Calculations on Cs3SbBr6 (Fm-3m) with r2SCAN+rVV10, calibrated yield a ¹²¹Sb isomer shift of -10.03 mm/s.